Calculated properties

[TM] Ni5GeSi (P4/mmm): average DOS within approximately ±0.2 eV of the Fermi level = 0.274 states/eV per atom